{"compound": "cubic LiPd2Sn", "space_group": "Fm-3m", "system": "119Sn Mössbauer parameters", "method": "DFT (r2SCAN)", "Sn Mössbauer isomer shift with respect to CaSnO3 or SnO2 [mm/s]": 1.46, "quadrupolar splitting for Sn [mm/s]": 0.00}
{"compound": "monoclinic ordered Mg0.75Zn0.25V2O4", "space_group": "C2", "method": "r²SCAN+U", "electron band mass [m₀]": 13.00}
{"compound": "orthorhombic Mg6ZnGa5", "space_group": "Cmmm", "method": "DFT (r2SCAN)", "stiffness matrix element C11 [GPa]": 97.3, "stiffness matrix element C12 [GPa]": 24.5, "stiffness matrix element C13 [GPa]": 40.7, "stiffness matrix element C22 [GPa]": 96.2, "stiffness matrix element C23 [GPa]": 40.8, "stiffness matrix element C33 [GPa]": 96.6}
{"compound": "tetragonal RbAg2Cd2Cl7", "space_group": "I4/mmm", "method": "r²SCAN+rVV10 shifted to the HSE06 gap", "n(E ⊥ c) at 589 nm": 1.90, "RI at 589 nm (along c)": 1.88}
{"compound": "rhombohedral Y8CO4N3", "space_group": "R-3m", "method": "DFT (r2SCAN)", "density of electronic states at ε_F [per eV per atom]": 0.23}
{"compound": "trigonal KPu2Cl6", "space_group": "P-31m", "method": "r²SCAN+U", "net magnetization [T]": 0.42}
{"compound": "monoclinic YMg2Au2", "space_group": "P2_1/m", "method": "DFT (r2SCAN)", "N(E_F) with SOC [per eV per atom]": 0.41}
{"compound": "tetragonal RhHg2", "space_group": "P4/mmm", "method": "DFT (r2SCAN)", "N(E_F) with SOC [per eV per atom]": 0.32}
{"compound": "Mg2Pd2Ga", "space_group": "Immm", "method": "DFT (r2SCAN)", "distance between the nearest palladium and gallium atoms [Å]": 2.48, "distance between the nearest magnesium and palladium atoms [Å]": 2.76}
{"compound": "Nb2WCr", "space_group": "P4/mmm", "method": "DFT (r2SCAN)", "chromium electric field gradient (V_zz) [×10²¹ V/m²]": 0.89, "Cr-site field-gradient asymmetry parameter": 0.00, "absolute value of eQV_zz/h at the chromium nucleus [MHz]": 3.23, "highest nuclear quadrupole resonance frequency of chromium [MHz]": 1.61}
{"compound": "tetragonal TiTaCo2", "space_group": "P4/mmm", "method": "DFT (r2SCAN)", "⟨μ_spin(Co)⟩ including induced moments [Bohr magnetons]": 1.41}
{"compound": "tetragonal Sn3AsTe2", "space_group": "I4/mmm", "method": "r²SCAN+rVV10", "N(E_F) with SOC [per eV per atom]": 0.49}
{"compound": "monoclinic ordered Ba0.2Ca0.8Se", "space_group": "C2/m", "method": "r²SCAN+rVV10", "Ba 5p electron count per atom (filled states)": 6.0, "occupied Ba 5p band center relative to the valence band maximum [eV]": -11.87, "Se 4p electron count per atom (filled states)": 5.4, "occupied Se 4p band center relative to the valence band maximum [eV]": -1.38}
{"compound": "Ca2Ag3Au2", "space_group": "C2/m", "method": "DFT (r2SCAN)", "absorptive part of the interband relative permittivity at 0.5 eV": 68, "absorptive part of the interband relative permittivity at 0.75 eV": 41, "absorptive part of the interband relative permittivity at 1 eV": 29, "absorptive part of the interband relative permittivity at 1.25 eV": 20, "absorptive part of the interband relative permittivity at 1.5 eV": 14, "absorptive part of the interband relative permittivity at 2 eV": 9.2}
{"compound": "orthorhombic K3TlTe2", "space_group": "Ibam", "method": "r²SCAN+rVV10", "thallium electric field gradient (V_zz) [×10²¹ V/m²]": -6.27, "Tl-site field-gradient asymmetry parameter": 0.38, "tellurium electric field gradient (V_zz) [×10²¹ V/m²]": 10.3, "Te-site field-gradient asymmetry parameter": 0.79}
{"compound": "orthorhombic Ta4CoC2", "space_group": "Cmcm", "method": "DFT (r2SCAN)", "cell volume per atom [A^3/atom]": 13.2}
{"compound": "NiMnTe6", "space_group": "R-3", "method": "DFT (r2SCAN)", "cell volume per atom [A^3/atom]": 25.6}
{"compound": "monoclinic La2Ni6AlSi", "space_group": "C2/m", "method": "DFT (r2SCAN)", "absolute value of eQV_zz/h at the aluminum nucleus [MHz]": 12.4, "highest nuclear quadrupole resonance frequency of aluminum [MHz]": 3.64, "silicon electric field gradient (V_zz) [×10²¹ V/m²]": -3.02, "Si-site field-gradient asymmetry parameter": 0.64}
{"compound": "CoV2Te6", "space_group": "C2/m", "method": "r²SCAN+rVV10", "Te 5p electron count per atom (filled states)": 4.2, "centroid of the occupied Te 5p PDOS (E_F = 0) [eV]": -3.01}
{"compound": "monoclinic K2CdZn2S4", "space_group": "C2/m", "method": "r²SCAN + spin-orbit coupling", "valence-band spin-splitting energy [meV]": 0.00, "valence-band linear Rashba/Dresselhaus spin-splitting coefficient [eV Å]": 0.00, "conduction band spin-splitting energy [meV]": 0.00, "conduction-band spin-splitting constant α [eV Å]": 0.00}
{"compound": "orthorhombic SrCoAl4", "space_group": "Pmma", "method": "DFT (r2SCAN)", "absorptive part of the interband relative permittivity at 3 eV": 17, "absorptive part of the interband relative permittivity at 5 eV": 7.2}
{"compound": "hexagonal CaNi2B", "space_group": "P6_222", "method": "DFT (r2SCAN)", "distance between the nearest nickel and boron atoms [Å]": 2.02, "distance between the nearest calcium and nickel atoms [Å]": 2.76}
{"compound": "La2In8Al", "space_group": "P4/mmm", "method": "DFT (r2SCAN)", "absorptive part of the interband relative permittivity at 3 eV": 9.9, "absorptive part of the interband relative permittivity at 5 eV": 5.7}
{"compound": "hexagonal Hf2Ti3Ir", "space_group": "P6_3/mmc", "method": "DFT (r2SCAN)", "free-carrier plasma frequency [eV]": 2.28, "RMS Fermi velocity [×10⁵ m/s]": 1.72, "ρ_0 × λ [×10⁻¹⁶ Ω m²]": 17.8, "lowest plasma frequency ω_p [eV]": 2.25, "largest principal value of ω_p [eV]": 2.34, "ρλ product along the best axis [×10⁻¹⁶ Ω m²]": 16.8}
{"compound": "Ba3Pt7Ag2", "space_group": "R-3m", "method": "DFT (r2SCAN)", "formation energy from the elements [eV per atom]": -0.67}
{"compound": "orthorhombic ZrVCo", "space_group": "Amm2", "method": "DFT (r2SCAN)", "free-carrier plasma frequency [eV]": 1.25, "RMS Fermi velocity [×10⁵ m/s]": 1.08, "ρ_0 × λ [×10⁻¹⁶ Ω m²]": 37.3, "lowest plasma frequency ω_p [eV]": 1.14, "largest principal value of ω_p [eV]": 1.31, "ρλ product along the best axis [×10⁻¹⁶ Ω m²]": 33.9}
{"compound": "trigonal Sc3ZrSn2C2", "space_group": "P3m1", "method": "DFT (r2SCAN)", "Sc 3d projected DOS at the Fermi level (states/eV per Sc atom)": 0.64, "Zr 4d projected DOS at the Fermi level (states/eV per Zr atom)": 0.43, "Sn 5s projected DOS at the Fermi level (states/eV per Sn atom)": 0.022, "Sn 5p projected DOS at the Fermi level (states/eV per Sn atom)": 0.22, "C 2p projected DOS at the Fermi level (states/eV per C atom)": 0.032}
{"compound": "YPt4Al3", "space_group": "R-3m", "method": "DFT (r2SCAN)", "formation energy from the elements [eV per atom]": -1.18}
{"compound": "Ba2Pt4Zn3Ge", "space_group": "P-4m2", "method": "DFT (r2SCAN)", "free-carrier plasma frequency [eV]": 4.19, "RMS Fermi velocity [×10⁵ m/s]": 5.06, "ρ_0 × λ [×10⁻¹⁶ Ω m²]": 15.7, "lowest plasma frequency ω_p [eV]": 2.02, "largest principal value of ω_p [eV]": 4.93, "ρλ product along the best axis [×10⁻¹⁶ Ω m²]": 11.5}
{"compound": "monoclinic CsCu2TcCl8", "space_group": "C2/m", "method": "r²SCAN+U+rVV10", "distance between the nearest copper and chlorine atoms [Å]": 2.15, "distance between the nearest technetium and chlorine atoms [Å]": 2.36, "distance between the nearest cesium and chlorine atoms [Å]": 3.50}
{"compound": "rhombohedral Na3MnGa3O8", "space_group": "R-3m", "method": "r²SCAN+U", "formation energy from the elements [eV per atom]": -2.09}
{"compound": "trigonal RbYVBr6", "space_group": "P-31c", "method": "r²SCAN+U+rVV10", "formation energy from the elements [eV per atom]": -1.79}